Computed values

Crystal	Symmetry	Case	Theory	Remark	Result
C15 HfW₂	-	neutral Hf(W), 24-atom simulation cell, Hf-rich chemical potentials	DFT-r2SCAN	doubtful: it includes the strain energy of another functional's geometry	ΔEf 0.73 eV
CoNi₂S₄	I4₁/amd	neutral Cᵢ, supercell of 28 atoms	DFT (LDA)	-	mean density of states in a window of roughly ±0.4 eV centred on EF 0.564 states/eV per atom